Calculated properties

Task: estimate the DFT-HSE06 result for Cl occupying the oxygen site in a-InGaZnO4 (O site, original bond lengths 1.83 Å (Ga), 1.93 Å (Zn), 1.96 Å (Zn), Fermi energy at the CBM, relative to ½Cl2 and ½O2) (remark: a learned potential made the glass; not checked against measurements; one site in one model; includes a lasting rearrangement of the glass).
Answer: energy required to form the defect in charge state -1 3.24 eV

Q: What does DD-PBE0 give for N on O's site in amorphous In-Ga-Zn oxide (In:Ga:Zn = 3:1:1) (at an O site originally bonded to Zn at 1.92 Å, In at 2.06 Å, In at 2.08 Å, Fermi level at the conduction band minimum, against ½N2 and ½O2) (remark: a learned potential made the glass; not checked against measurements, and a related check on crystals missed; a single hole may be bound too weakly; one site in one model)?
A: The energy required to form the defect in charge state 0 is 4.55 eV.

Q: What does optB88-vdW//rev-vdW-DF2 give for PF2 adsorbed on Si-terminated MnP-type RhSi(011) (axes b < a < c) (remark: the same calculation in rev-vdW-DF2 missed its lab check)?
A: The formation energy w.r.t. HF(g) + PH3(g) + H2(g) is -1.90 eV.

Task: estimate the r2SCAN+rVV10//rev-vdW-DF2 result for Si-terminated PtSi(011) slab (axes b < a < c) carrying adsorbed SiH3 (remark: the same calculation in rev-vdW-DF2 missed its lab check).
Answer: reaction energy of formation from gaseous SiH4 and gaseous H2 -1.05 eV

Task: estimate the optB88-vdW//rev-vdW-DF2 result for adsorbed CH on Rh(111) with preadsorbed Si at 15.9 atoms/nm² (simulation cell of 1.01 nm² in the surface plane) (remark: the same calculation in rev-vdW-DF2 missed its lab check on clean surfaces).
Answer: reaction energy of formation from gaseous CH4 and gaseous H2 1.03 eV and ΔE_ads relative to the clean surface (positive = weaker adsorption) 0.38 eV

Task: estimate the DD-PBE0 result for amorphous indium zinc oxide (1:1 In:Zn) with one O replaced by Cl (O site initially coordinated by four In (2.08, 2.09, 2.26, 2.33 Å), Fermi level at the CBM, chemical potentials from ½Cl2 and ½O2) (remark: a learned potential made the glass; not checked against measurements; one site in one model; includes a lasting rearrangement of the glass).
Answer: energy required to form the defect in charge state +1 1.79 eV

Task: estimate the r2SCAN+rVV10//rev-vdW-DF2 result for CH2NH2(ads) on Mo(321) (remark: the same calculation in rev-vdW-DF2 missed its lab check).
Answer: formation energy w.r.t. CH4(g) + NH3(g) + H2(g) -0.31 eV

Task: estimate the HISS result for fluorine substituting for oxygen in amorphous indium gallium zinc oxide (In:Ga:Zn = 1:2:1) (O site originally coordinated by two Ga (1.84, 1.87 Å) and one Zn (2.33 Å), Fermi level at the CBM, referenced to ½F2 and ½O2) (remark: a learned potential made the glass; not checked against measurements; one site in one model).
Answer: energy required to form the defect in charge state +1 -0.80 eV

Q: What does HSE06 (relaxed in HSE06) give for a N2_i molecule in a-In-Ga-Zn-O at an In:Ga:Zn atomic ratio of 1:4:1 (void-edge site that at charge 0 holds an end-on N2 molecule, distal N not bonded to a metal, proximal N 2.48 Å from In, Fermi energy at the conduction band bottom, N2 gas as reference) (remark: a learned potential made the glass; not checked against measurements; without dispersion; one site in one model)?
A: The energy required to form the defect in charge state 0 is 1.74 eV.

Q: What does rev-vdW-DF2 give for CH2CHCHC adsorbed on Si-terminated C49-TiSi2(021) (axes a < c < b) (remark: this method missed its lab check)?
A: The reaction energy of formation from gaseous CH4 and gaseous H2 is 3.83 eV.

Task: estimate the DD-PBE0 result for interstitial O in amorphous In-Ga oxide (In:Ga = 1:5) (at a site where it rests at charge 0 as a peroxide ion, with O bonded to Ga at 1.96 Å, Ga at 1.98 Å, and O bonded to In at 2.06 Å, In at 2.26 Å, Fermi level at the conduction band minimum, against ½O2) (remark: a learned potential made the glass; not checked against measurements, and a related check on crystals missed; a single hole may be bound too weakly; one site in one model).
Answer: energy required to form the defect in charge state -1 -0.39 eV

Q: What does RPBE//rev-vdW-DF2 give for CH2C adsorbed on the (110) facet of Al3Ta with Al as the terminating layer (remark: the same calculation in rev-vdW-DF2 missed its lab check)?
A: The reaction energy of formation from gaseous CH4 and gaseous H2 is 3.22 eV.

Q: What does rev-vdW-DF2 give for SiBrN(CH3)2 adsorbed on the (10-12) facet of NbSi2 with Si as the terminating layer (remark: this method missed its lab check)?
A: The formation energy referenced to gas-phase CH4, NH3, SiH4, HBr and H2 is -0.84 eV.

Task: estimate the RPBE//rev-vdW-DF2 result for CH3C(ads) on Co(0001) (remark: the same calculation in rev-vdW-DF2 missed its lab check).
Answer: reaction energy of formation from gaseous CH4 and gaseous H2 2.09 eV

Task: estimate the rev-vdW-DF2 result for CH2CHCH adsorbed on Hf/N-terminated HfN(100) (remark: this method missed its lab check).
Answer: reaction energy of formation from gaseous CH4 and gaseous H2 2.65 eV

Q: What does r2SCAN+rVV10//rev-vdW-DF2 give for CHC(C)OH(ads) on Ir(211) (remark: the same calculation in rev-vdW-DF2 missed its lab check)?
A: The formation energy w.r.t. CH4(g) + H2O(g) + H2(g) is 2.58 eV.